Simulation summary

MnAl [P4/mmm], (101) surface, 8.5 Å film | r2SCAN | net moment 1.4 μB/atom
ordered In0.6Ga0.4P0.2Sb0.8(11-20) surface [R3m], d_slab = 6.6 Å | r2SCAN | electron affinity 4.5 eV
ordered Mg0.4Zn0.6S0.2Se0.8(11-20) surface [R3m], d_slab = 8.0 Å | HISS (remark: doubtful: it includes the strain energy of another functional's geometry) | surface energy 0.4 J/m2
LaRuGe [P4/nmm], V_{Ru}× defect, relative to the pure elements, supercell of 24 atoms | r2SCAN+SOC | defect formation energy 1.4 eV
VMnRuZn [F-43m] | r2SCAN (remark: doubtful) | energy of formation -0.2 eV/atom
MgBePb2P4 [I-4] | r2SCAN | energy of formation -0.1 eV/atom
Zr5Pt [Cmmm] | r2SCAN | energy of formation -0.3 eV/atom
La3AgAl3Ge2 [P31m], V_{Al}× defect, 27 atoms per supercell | r2SCAN | density of states within about 0.4 eV of the Fermi level 0.446 states/eV per atom
TiNi2Si2 [I4/mmm], V_{Ni}× defect, relative to the pure elements, supercell of 25 atoms | LDA (remark: doubtful: it includes the strain energy of another functional's geometry) | defect formation energy 1.5 eV
Au4Cu4Ge [I4/mmm], Cd_{Au} defect, site fraction 1/12 | PBEsol | substitution energy 0.0 eV
Ti5Si4 [P41212], Zr substituting for Ti (14-fold site), 1 in 20 | r2SCAN+SOC | density of states within about 0.4 eV of the Fermi level 0.594 states/eV per atom
In6SnP4As2Sb [C2], middle pair | optB86b-vdW (remark: doubtful: it includes the strain energy of another functional's geometry) | interaction energy of the pair (negative for attraction) -0.001 eV
Zr2TaMoC4(11-20) surface [R3m], d_slab = 6.4 Å | r2SCAN | mean distance to the nearest neighbour 2.099 Å | distance between the film's outermost nuclei 4.838 Å | shortest distance between two atoms 1.978 Å
Mg4Te3SO16 [P-43m] | HSE06 (remark: doubtful: it includes the strain energy of another functional's geometry) | energy of mixing from MgSO4 and MgTeO4 in the F-43m structure 10.23 meV/atom
Ga5NPAs3 [Cm], (010) surface, 7.6 Å film | PET-OMat-S+D3(BJ) (machine-learned potential) | surface energy 0.8 J/m2
MgPb3SnS5 [R3m], (11-20) surface, 6.1 Å film | BLYP | ionization energy 4.1 eV
ScTaC2 [Pmmn], B_{C} defect (next to 2 Sc and 4 Ta), B doping level: 12.5% | r2SCAN | lattice constant a 3.220 Å | lattice constant b 4.549 Å | lattice constant c 6.500 Å | mean distance from the doped site to its 6 nearest neighbours 2.319 Å | change in volume per atom 1.359 %
Co4ZnGa3 [R-3m], (11-20) surface, 4.0 Å film | HISS (remark: doubtful: it includes the strain energy of another functional's geometry) | surface energy 0.3 J/m2
LiBC [P63/mmc], (11-20) surface, 4.1 Å film | revTPSS | electron affinity 3.5 eV
SrYLuF8 [C2] | PBEsol (remark: doubtful) | hole mass (harmonic mean over directions) 4.498 m_e
TaMnPt2 [I4/mmm], (100) surface, 5.8 Å film | PBEsol | net moment 0.9 μB/atom
TaW2Mo3C3 [Cm] | PBEsol | lattice constant a 10.71 Å | lattice constant b 3.047 Å | lattice constant c 7.061 Å
Gd2Ni12As7 [P-6], Lu_{Gd} defect (15-fold site), site fraction 1/4 | SevenNet-0 (machine-learned potential) | substitution energy 0.3 eV
Pb7S5Se2 [P-1] | WC (remark: doubtful) | hole mass (harmonic mean over directions) 0.125 m_e